compound	symmetry	functional	remark	ΔH$_{mix}$ relative to Si$_2$S$_3$Se (Cm) and Ge$_2$S$_3$Se (Cm) [meV per atom]
triclinic SiGe$_3$S$_6$Se$_2$	#1	LDA	doubtful: it includes the strain energy of another functional's geometry	2.766